First-principles data

When Hg4SeS3 (Cm) is calculated with PBEsol, the mean separation ⟨d⟩ between selenium and its 4 closest neighbors is 2.635 Å and the mean separation ⟨d⟩ between sulfur and its 4 closest neighbors is 2.553 Å.
When the (001) LiAlH4 surface (No. 88) (10.4 Å thick layer) is calculated with HLE16, the ionization energy is 7.92 eV.
We ran r²SCAN+rVV10 on a neutral Cu vacancy in Au5Cu (P-62m) (36-atom cell) and found that its average DOS within approximately ±0.4 eV of the Fermi level is 0.315 states/eV per atom.
We ran optB88-vdW on a neutral S-on-Pb antisite defect (S_Pb) (site 3 of 3) in PbCdS2 (No. 1) (24-atom supercell, elemental reference states) (remark: doubtful: it includes the strain energy of another functional's geometry) and found that its defect formation enthalpy ΔH_f is 2.04 eV.
We ran PBEsol on CoPdNi (C2/m) (remark: without LO-TO splitting) and found that its maximum zone-center phonon frequency (no LO-TO splitting) is 292 cm-1.
When the (010) surface of BeZnTe2 (Pna21) (8.2 Å film) is calculated with PBEsol+U, the EA is 3.23 eV.
When a neutral vacancy on the S sublattice (V_S) (site 5 of 8) in ordered Mg0.125Cd0.5Zn0.375S (No. 6) (32-atom supercell, elemental reference states) is calculated with SevenNet-0 (machine-learned potential), the defect formation enthalpy ΔH_f is 2.38 eV.
We ran r²SCAN+rVV10 on the (010) RuNi5 surface (No. 59) (7.5 Å thick layer) and found that its net magnetization is 0.95 μB per atom.
When a Co dopant on a Ni site (Co_Ni) in Zr2NiAl8 (No. 123) (1 in every 4 substituted) is calculated with LDA (remark: doubtful: it includes the strain energy of another functional's geometry), the substitutional energy is -0.23 eV.
When the (11-20) surface of LaAuCu2 (R3m) (4.3 Å film) is calculated with r2SCAN, the calculated band-gap energy is 0.00 eV.
We ran SevenNet-0 (machine-learned potential) on the (110) SrH4N2 surface (No. 141) (5.8 Å thick layer) and found that its E_surf is 0.25 J m⁻².
When the (110) Ba2CdAsBi surface (No. 36) (9.1 Å thick layer) is calculated with r2SCAN, the E_surf is 0.63 J m⁻².